Computed values

According to transition-state theory on HSE06-D3(BJ)//r²SCAN+rVV10, MoF6 adsorbed on a full inhibitor layer of acetic acid (bound by AcOH + OH* → C2H3O2* + H2O; 3.4 per nm²), less one molecule per cell, on amorphous SiO2 surface with an OH density of 4.1 nm⁻² (surface cell area 1.45 nm², p = 10 Pa) (remark: not checked against measurements; one patch of a glass that a learned potential made; the slab has a lower form; with estimated vibrations) has a log10(θ) at adsorption-desorption equilibrium for the intact molecule, 400 °C, reactions ignored of -11.3.